Q: What does rev-vdW-DF2 give for the (001) surface of pyrite-type GeN2 [Pa-3] (4.7 Å film)?
A: The electron affinity is 4.58 eV.

Q: What does DFT-PBEsol give for SrLiP (11-20) [P-6m2, #187] (8.5 Å thick layer)?
A: The electron affinity is 2.47 eV.

Task: estimate the DFT-PBEsol result for Zn4BeSe3Te2 (100) [Imm2, #44] (8.1 Å thick layer).
Answer: electron affinity 3.57 eV

Task: estimate the BEEF-vdW result for a two-dimensional (2D) nanosheet of ZrHf4S8Te2 [C2/m, #12] (2-layer).
Answer: electron affinity 5.23 eV

Q: What does DFT-HSE06 give for La2NBi (100) [P4/nmm, #129] (11.9 Å thick layer)?
A: The electron affinity is 2.77 eV.

Q: What does PBEsol+D3(BJ) give for Ag2SbS3 (100) [Imm2, #44] (9.2 Å thick layer)?
A: The electron affinity is 4.59 eV.

Q: What does PBEsol+D3(BJ) give for imiterite HgAg2S2 (010) (3.9 Å thick layer)?
A: The electron affinity is 3.74 eV.

Task: estimate the DFT-r2SCAN result for the (11-20) surface of Tl3AsSe3 [R3m] (9.8 Å film).
Answer: electron affinity 3.33 eV

Q: What does PBEsol+U give for the (001) surface of CoVO4 [C2/m] (11.8 Å film)?
A: The electron affinity is 5.31 eV.

Q: What does sX-LDA give for AgLi2AsS4 (100) [I-42m, #121] (8.3 Å thick layer)?
A: The electron affinity is 4.75 eV.

Q: What does DFT (LDA) give for a sheet of VPt3S2Se6 [Pm] (1 layer)?
A: The electron affinity is 5.17 eV.

Task: estimate the DFT-HSE06 result for the (001) surface plane of lithium peroxide (LiO) [Pnma, #62] (6.2 Å thick layer).
Answer: electron affinity 0.96 eV

Q: What does r²SCAN+D3(BJ) give for a two-dimensional (2D) nanosheet of hafnium disulfide (HfS2) [R-3m, #166] (3-layer)?
A: The electron affinity is 5.23 eV.

Task: estimate the DFT-r2SCAN result for SnAlBaH (11-20) [P3m1, #156] (9.1 Å thick layer).
Answer: electron affinity 3.25 eV

Q: What does TM give for ZnHgSeTe (100) [Pmn21, #31] (6.4 Å thick layer)?
A: The electron affinity is 3.94 eV.

Q: What does DFT-HSE06 give for TcSrO3 (110) [C2/m, #12] (10.4 Å thick layer)?
A: The electron affinity is 2.68 eV.